Computed values

Crystal  Space group  Case  Method  Remark  Result
amorphous indium-zinc oxide (5:1 In:Zn)  -  In atom (bonded to 6 O at 2.09 to 2.34 Å), no defects, quench #5  r2SCAN with semicore states  such values missed their lab check, which had only other elements; a learned potential made the glass  ¹¹⁵In NQCC (C_Q) -159 MHz
hydrogen-terminated germanium (111) with one hydrogen atom on every surface atom  -  gain peak (mostly the umbrella of CH3 bonded to N) in the infrared difference spectrum (after less before, reacting groups only, field normal to the surface, 20 cm-1 line width) of the step Ge-H* + Hf(NMe2)4 → Ge-Hf(NMe2)3* + HNMe2, 1.2 nm² surface cell  r2SCAN+rVV10  not checked against measurements; the product may have lower forms  IR intensity gained per cell (single-line equivalent at equal height) 1.9 km/mol
single In adatom on bare CoSi2(111), ending in a Si-Co-Si trilayer  -  -  r2SCAN+rVV10  -  d(ad–Si), shortest, most stable site 2.80 Å; zad − z_top(clean) at the lowest-energy site 1.64 Å; net Bader charge at the lowest-energy adsorption site 0.44 e; abs(μ_spin) on the adatom (Hirshfeld, lowest site) 0.00 μB
Al7BN8  Cm  substitutional Co impurity at the B site, ordered structure, atoms exchanged with the bulk elements  rev-vdW-DF2 with HSE06 band edges  not checked against measurements  defect formation energy at mid-gap 2.17 eV; preferred defect charge q with the electron chemical potential at mid-gap -1 e